BeCu2GeS4 in I-42m / LDA / electron effective mass m* 0.39 m_e
AgCuIn4 in P4/mmm / HSE06 / density of states within about 0.2 eV of the Fermi energy 0.306 states/eV per atom